Simulation summary

Compound & Space group & System & Method & Remark & Surface energy [J/m²] \\
\hline
SrRuIrGa2 & I-4m2 & (100) surface, 12.7 Å film & DFT-r2SCAN & - & 1.51 \\
(11$\bar{2}$0) CrN$_{2}$ surface & P$\bar{6}$m2 & 6.7-Å-thick slab & MACE-MPA-0+D3(BJ) (machine-learned potential) & - & 2.75 \\
(100) AuSnSb$_{2}$ surface & Cmmm & 5.9-Å-thick slab & DFT-HSE06 & doubtful: it includes the strain energy of another functional's geometry & 0.25 \\
(110) Mg$_{3}$Au$_{2}$In surface & P4/mmm & 9.4-Å-thick slab & DFT (LDA) & - & 1.05 \\
(10$\bar{1}$0) ordered Hf$_{0.5}$Ti$_{0.5}$N surface & P$\bar{3}$m1 & 3.6-Å-thick slab & DFT-PBEsol & - & 2.98 \\
(11$\bar{2}$0) ZrAuCu surface & P$\bar{6}$m2 & 11.2-Å-thick slab & r2SCAN+SOC & doubtful: it includes the strain energy of another functional's geometry & 1.99 \\
(100) MgGa$_{2}$SiN$_{4}$ surface & I$\bar{4}$2m & 6.8-Å-thick slab & DFT-HSE06 & doubtful: it includes the strain energy of another functional's geometry & 3.50 \\
(100) CuIn$_{2}$AsS$_{2}$ surface & I$\bar{4}$m2 & 10.2-Å-thick slab & rev-vdW-DF2 & doubtful: it includes the strain energy of another functional's geometry & 0.58 \\
(10$\bar{1}$0) Ni$_{2}$Zn$_{2}$Ge surface & P$\bar{3}$m1 & 3.4-Å-thick slab & BEEF-vdW & doubtful: it includes the strain energy of another functional's geometry & 1.41 \\
(110) ZrTi$_{2}$Nb$_{2}$N$_{5}$ surface & I4mm & 4.4-Å-thick slab & DFT-PBEsol & - & 1.45 \\
HfTi3C2As2 & P3m1 & (11-20) surface, 6.4 Å film & DFT-r2SCAN & - & 2.08 \\
(100) MgZr$_{3}$N$_{4}$ surface & I4/mmm & 11.3-Å-thick slab & vdW-DF-cx & doubtful: it includes the strain energy of another functional's geometry & 1.81 \\
(001) LaTaO$_{4}$ surface & I4$_{1}$/a & 11.5-Å-thick slab & vdW-DF2 & - & 0.87 \\
(10$\bar{1}$0) Pd$_{3}$AgCu$_{2}$ surface & P$\bar{3}$m1 & 9.4-Å-thick slab & DFT-r2SCAN & - & 1.62 \\
MoNiB2 & P21/m & (010) surface, 9.1 Å film & DFT-HSE06 & doubtful: it includes the strain energy of another functional's geometry & 3.35 \\
(110) Fr$_{2}$NiCl$_{6}$ surface & Fm$\bar{3}$m & 7.3-Å-thick slab & HISS+SOC & doubtful: it includes the strain energy of another functional's geometry & 0.10 \\
(100) Nb$_{6}$WPt surface & I4/mmm & 6.9-Å-thick slab & DFT-HSE06 & doubtful: it includes the strain energy of another functional's geometry & 2.61 \\
Ti2Ni2AlBi (110) & I-42d, no. 122 & 8.3 Å film & HISS+SOC & doubtful: it includes the strain energy of another functional's geometry & 1.85 \\
MgAg2GeSe4 & I-4 & (100) surface, 8.9 Å film & DFT-PBEsol & - & 0.48 \\
(001) NbNiB$_{2}$ surface & Pnma & 8.1-Å-thick slab & vdW-DF3-opt2 & doubtful: it includes the strain energy of another functional's geometry & 3.30 \\
(101) NbPd surface & P4/mmm & 9.2-Å-thick slab & DFT-r2SCAN & - & 2.12 \\
(010) HfZr$_{3}$NbN$_{5}$ surface & Imm2 & 6.8-Å-thick slab & DFT (LDA) & doubtful: it includes the strain energy of another functional's geometry & 1.83 \\
(001) Ir$_{2}$RhAl$_{8}$ surface & Immm & 11.4-Å-thick slab & HSE12s & doubtful: it includes the strain energy of another functional's geometry & 1.86 \\
(100) Sc$_{5}$GeTe$_{5}$ surface & C2/m & 6.0-Å-thick slab & PET-MAD-S 1.6 (machine-learned potential) & - & 0.96 \\